Calculated properties

monoclinic Nb<sub>2</sub>TiVS<sub>8</sub> (Cm), +2% biaxial strain in the (001) plane by PBEsol → lattice parameter along the a axis 14.58 Å, lattice constant b 4.895 Å, unit-cell edge length c 7.567 Å, ρ 3.519 g/cm³, ⟨d<sub>NN</sub>⟩ 2.325 Å, shortest bond length from Ti to its first coordination sphere 2.263 Å